Compound; Space group; Case; Functional; Remark; Result
tetragonal yttrium platinum gallium silicide (YPt2GaSi); P4/nmm, No. 129; (100) slab, film 6.2 angstroms in thickness; DFT (r2SCAN); -; electronic DOS in a window of about ±0.2 eV centered on the Fermi energy 0.597 states/eV per atom
tetragonal Y2Pd2Al intermetallic; P4/mbm, No. 127; -; DFT (PBEsol); -; electronic DOS in a window of about ±0.2 eV centered on the Fermi energy 0.659 states/eV per atom
Ta7Cr6; -; (10-11) film, about 8 Å thick, with Fe for the outermost Cr; DFT (r2SCAN); doubtful; "electronic DOS in a window of about ±0.2 eV centered on the Fermi energy 0.912 states/eV per atom; spin polarisation of the electronic states near the Fermi level -2.20 %; largest single-site spin moment (m_max) 2.770 Bohr magnetons"
cubic NbCo2Cu intermetallic; Fm-3m, No. 225; (110) slab, film 10.2 angstroms in thickness; DFT (PBEsol); -; electronic DOS in a window of about ±0.2 eV centered on the Fermi energy 0.779 states/eV per atom
orthorhombic palladium tin phosphide (Pd7SnP2); Fmmm, No. 69; (110) slab, film 7.9 angstroms in thickness; r2SCAN+D3(BJ); -; electronic DOS in a window of about ±0.2 eV centered on the Fermi energy 0.394 states/eV per atom
Hf3PtS4Te4; P2/m; sheet, 2 layers; r2SCAN+D3(BJ); -; electronic DOS in a window of about ±0.2 eV centered on the Fermi energy 0.276 states/eV per atom
tetragonal barium tin germanide (BaSn2Ge2); I4/mmm, No. 139; (100) slab, film 9.8 angstroms in thickness; mBEEF; doubtful; electronic DOS in a window of about ±0.2 eV centered on the Fermi energy 0.439 states/eV per atom
hexagonal cobalt nickel indium antimonide (Co2Ni2InSb); P-6m2, No. 187; (11-20) slab, film 8.5 angstroms in thickness; hybrid DFT (HSE06); not the ground state; "electronic DOS in a window of about ±0.2 eV centered on the Fermi energy 0.309 states/eV per atom; spin polarisation of the electronic states near the Fermi level -10.96 %; largest single-site spin moment (m_max) 2.071 Bohr magnetons"
trigonal lanthanum aluminum silicide (LaAlSi2); P-3m1, No. 164; (11-20) slab, film 8.3 angstroms in thickness; r2SCAN+SOC; -; electronic DOS in a window of about ±0.2 eV centered on the Fermi energy 0.369 states/eV per atom
trigonal palladium nickel indium antimonide (PdNi2InSb); P3m1, No. 156; (11-20) slab, film 4.2 angstroms in thickness; DFT (PBEsol); doubtful; electronic DOS in a window of about ±0.2 eV centered on the Fermi energy 0.815 states/eV per atom
Nb4Mo3Cr; P4/mmm; (110) surface, 9.0 Å film; HSE12; doubtful; electronic DOS in a window of about ±0.2 eV centered on the Fermi energy 0.598 states/eV per atom
tetragonal europium rhodium germanide (EuRh2Ge2); I4/mmm, No. 139; (100) slab, film 4.1 angstroms in thickness; DFT (r2SCAN); doubtful; electronic DOS in a window of about ±0.2 eV centered on the Fermi energy 0.802 states/eV per atom
monoclinic magnesium hafnium sulfide (MgHf2S4); C2/m, No. 12; (001) slab, film 16.4 angstroms in thickness; r2SCAN+rVV10; -; electronic DOS in a window of about ±0.2 eV centered on the Fermi energy 0.261 states/eV per atom
hafnium nitride (HfN); -; (11-20) slab, thickness ≈ 8 Å, Ti substituted for the outermost Hf; DFT (PBEsol); -; electronic DOS in a window of about ±0.2 eV centered on the Fermi energy 0.407 states/eV per atom
hexagonal vanadium molybdenum chromium nitride (VMo2CrN4); P-6m2, No. 187; (11-20) slab, film 6.9 angstroms in thickness; DFT (r2SCAN); -; electronic DOS in a window of about ±0.2 eV centered on the Fermi energy 0.649 states/eV per atom
monoclinic Sc4AsTe4 (010); C2/m, No. 12; film 6.0 angstroms in thickness; hybrid DFT (HSE06); -; electronic DOS in a window of about ±0.2 eV centered on the Fermi energy 0.295 states/eV per atom